Computed values

1. Ti6NiGe2 [P-62m]: DFT-r2SCAN Bader partial charge averaged over Ti sites 1.03 e, Bader partial charge averaged over Ni sites -2.30 e, Bader partial charge averaged over Ge sites -1.93 e
2. Nb6NiC4 [Cmcm]: DFT-r2SCAN Bader partial charge averaged over Nb sites 1.49 e, Bader partial charge averaged over Ni sites -1.41 e, Bader partial charge averaged over C sites -1.87 e
3. Y3Ni4Ga4 [Immm]: DFT-r2SCAN Bader partial charge averaged over Y sites 1.71 e, Bader partial charge averaged over Ni sites -0.74 e, Bader partial charge averaged over Ga sites -0.55 e
4. PbMnO(BO3) [Pnma]: r2SCAN+U Bader partial charge averaged over Pb sites 1.42 e, Bader partial charge averaged over Mn sites 1.87 e, Bader partial charge averaged over B sites 2.40 e, Bader partial charge averaged over O sites -1.42 e
5. Nb2Fe3Zn [P63/mmc]: DFT-r2SCAN Bader partial charge averaged over Nb sites 0.80 e, Bader partial charge averaged over Fe sites -0.39 e, Bader partial charge averaged over Zn sites -0.44 e
6. K5AgI6 [C2/m]: r2SCAN+rVV10 Bader partial charge averaged over K sites 0.82 e, Bader partial charge averaged over Ag sites 0.45 e, Bader partial charge averaged over I sites -0.76 e
7. BaMg3Ag2 [C2/m]: DFT-r2SCAN Bader partial charge averaged over Ba sites 1.22 e, Bader partial charge averaged over Mg sites 1.15 e, Bader partial charge averaged over Ag sites -2.34 e
8. HfFeB4 [Cmmm]: DFT-r2SCAN Bader partial charge averaged over Hf sites 1.94 e, Bader partial charge averaged over Fe sites 0.40 e, Bader partial charge averaged over B sites -0.59 e
9. Na2SrAg2Sb2 [R-3m]: r2SCAN+rVV10 Bader partial charge averaged over Na sites 0.80 e, Bader partial charge averaged over Sr sites 1.44 e, Bader partial charge averaged over Ag sites -0.37 e, Bader partial charge averaged over Sb sites -1.14 e
10. Ti6GeSi2 [P-62m]: DFT-r2SCAN Bader partial charge averaged over Ti sites 1.04 e, Bader partial charge averaged over Ge sites -2.15 e, Bader partial charge averaged over Si sites -2.05 e
11. NbMnP [Pnma]: DFT-r2SCAN Bader partial charge averaged over Nb sites 1.12 e, Bader partial charge averaged over Mn sites 0.37 e, Bader partial charge averaged over P sites -1.50 e
12. Mg3AlSb3 [Pnma]: DFT-r2SCAN Bader partial charge averaged over Mg sites 1.59 e, Bader partial charge averaged over Al sites 1.66 e, Bader partial charge averaged over Sb sites -2.14 e
13. Sc4BCl6 [Pbam]: DFT-r2SCAN Bader partial charge averaged over Sc sites 1.73 e, Bader partial charge averaged over B sites -2.35 e, Bader partial charge averaged over Cl sites -0.76 e
14. C12H8Cl2FeN4 [P21/c]: r2SCAN+rVV10 Bader partial charge averaged over Fe sites 1.41 e, Bader partial charge averaged over C sites 0.35 e, Bader partial charge averaged over N sites -1.30 e, Bader partial charge averaged over H sites 0.12 e, Bader partial charge averaged over Cl sites -0.69 e
15. Y2Ni9Ga [Cmmm]: DFT-r2SCAN Bader partial charge averaged over Y sites 1.72 e, Bader partial charge averaged over Ni sites -0.39 e, Bader partial charge averaged over Ga sites 0.07 e
16. Y2Rh4GaGe3 [P-4m2]: DFT-r2SCAN Bader partial charge averaged over Y sites 1.81 e, Bader partial charge averaged over Rh sites -0.96 e, Bader partial charge averaged over Ga sites 0.29 e, Bader partial charge averaged over Ge sites -0.02 e
17. Sc3Cu3Ga8 [Immm]: DFT-r2SCAN Bader partial charge averaged over Sc sites 1.50 e, Bader partial charge averaged over Cu sites -0.34 e, Bader partial charge averaged over Ga sites -0.44 e
18. Fr2AgPS4 [P-1]: r2SCAN+rVV10 Bader partial charge averaged over Fr sites 0.83 e, Bader partial charge averaged over Ag sites 0.39 e, Bader partial charge averaged over P sites 1.54 e, Bader partial charge averaged over S sites -0.90 e
19. RhPTe [Pbca]: DFT-r2SCAN Bader partial charge averaged over Rh sites -0.07 e, Bader partial charge averaged over P sites -0.06 e, Bader partial charge averaged over Te sites 0.13 e
20. SrRh6Ge3Si [P-6m2]: DFT-r2SCAN Bader partial charge averaged over Sr sites 1.36 e, Bader partial charge averaged over Rh sites -0.48 e, Bader partial charge averaged over Ge sites 0.20 e, Bader partial charge averaged over Si sites 0.93 e
21. CaHfIr2Al [I-4m2]: DFT-r2SCAN Bader partial charge averaged over Ca sites 1.43 e, Bader partial charge averaged over Hf sites 1.57 e, Bader partial charge averaged over Ir sites -2.40 e, Bader partial charge averaged over Al sites 1.80 e
22. Sr2Au5Zn5 [Pmmm]: DFT-r2SCAN Bader partial charge averaged over Sr sites 1.42 e, Bader partial charge averaged over Au sites -0.78 e, Bader partial charge averaged over Zn sites 0.21 e
23. Sr2NiZrO6 [Fm-3m]: r2SCAN+U Bader partial charge averaged over Sr sites 1.63 e, Bader partial charge averaged over Ni sites 1.62 e, Bader partial charge averaged over Zr sites 2.57 e, Bader partial charge averaged over O sites -1.24 e
24. Ca3YMn4O12 [Pm]: r2SCAN+U Bader partial charge averaged over Ca sites 1.60 e, Bader partial charge averaged over Y sites 2.25 e, Bader partial charge averaged over Mn sites 1.96 e, Bader partial charge averaged over O sites -1.24 e